First-principles data

| Formula | Symmetry | Case | Functional | Result |
|---|---|---|---|---|
| FeGaN2 | No. 122 | - | r²SCAN | density 5.63 g/cm^3; energy relative to the most stable decomposition products 61 meV per atom; cohesive energy (E_coh) 4.61 eV atom⁻¹ |
| Co5MnAu6O12 | C2/m | (0001) surface | r²SCAN | surface energy per unit area 0.85 J/m² |
| LiTaIr2 | Fm-3m | (110) surface | r²SCAN | surface energy per unit area 2.71 J/m² |
| NaSr4Ir12B12 | No. 22 | - | r²SCAN | computed band gap 0.00 eV |
| MgNiO3 | No. 148 | - | r²SCAN | E_f -1.74 eV atom⁻¹ |
| Na3Li(C2O4)2 | No. 1 | - | r2SCAN+rVV10 | net magnetic moment μ 0.00 Bohr magnetons per atom |
| Y2C (diyttrium carbide) | No. 166 | - | LDA | net magnetic moment μ 0.00 Bohr magnetons per atom |
| FeTi6GeO16 | Pmmn | element: O, face: (0 0 1) | r2SCAN+U | O vacancy formation energy E_vac at the surface -0.23 eV |
| Nd3Y2Ge3 | P63/mcm | (11-22) surface | r²SCAN | surface energy per unit area 1.03 J/m² |
| Hf2CS2 | No. 164 | - | r²SCAN | shear modulus 26 GPa; Young modulus 65 GPa |
| Y4NiTe3 | No. 13 | - | r²SCAN | shear modulus 30 GPa; Young modulus 76 GPa |
| Mn4RuSiB2 | No. 140 | - | r²SCAN | bulk modulus B 162 GPa |